DFT results

With HSE, we obtain for a two-dimensional crystal of Se₈Sn₃Zr (P3̄m1) (thickness of 2 layers) an electron affinity of 5.7 eV.